Simulation summary

Calculations on Cd4Pd2GaAl in P-6m2, #187 with DFT (PBEsol) yield a volume per atom of 18 A^3/atom.
In the lab, unstrained MnAl6 (Cmcm) shows a band gap of 0 eV (metallic, no gap). With HSE06 hybrid DFT, we obtain for orthorhombic MnAl6 (-2.25% [001] uniaxial strain) a calculated Eg of 0.0 eV.
With r2SCAN meta-GGA, we obtain for GeCN2 in P63/mmc, #194 a mass density of 3.474 g/cm³, a mean nearest-neighbour distance of 1.522 Å, a unit-cell edge length a of 3.567 Å, a c-axis length of 9.776 Å and an average nearest-neighbor distance at the 6-coordinate Ge site of 2.389 Å.
With PET-OMat-S (machine-learned potential), we obtain for TaNbRu2Co2 in Imm2, #44 a lowest ω_opt(Γ) (< 0 if imaginary) of -77.70 cm-1.
With DFT (PBEsol), we obtain for Ta2IrO6 in P-3m1 a B0 of 272 GPa.
Calculations on MoW6Al in P4/mmm, #123 with MACE-MPA-0 (machine-learned potential) (remark: without LO-TO splitting) yield a highest Γ-point phonon frequency of 296 cm-1.
Calculations on SiH8 in I-4m2, #119 (under 1 GPa pressure) with rev-vdW-DF2 (remark: doubtful) yield an electron effective mass m* of 0.75 m0.
With r2SCAN meta-GGA, we obtain for HfW2C2 in R-3m, #166 a volume per atom of 12 A^3/atom.